Simulation summary

A surface Ti atom (bonded to 8 Si, and to C of the adsorbate; level with the adsorbate-free surface's top heavy atom) beside reacted SiHMe3 (split into C3H9Si (on Si and Ti) and H (on Si and Ti)) on bare C54-phase TiSi$_{2}$(001) (θ = 0.64 nm⁻²) was studied in r²SCAN+rVV10 (remark: the thin slab distorts; the surface is metastable, as it has a lower form; other products may be lower), where its minimum Ti–Si bond length equals 2.56 Å, its largest bonded Ti–Si distance equals 2.87 Å and its bond length between surface Ti and adsorbate C equals 2.60 Å.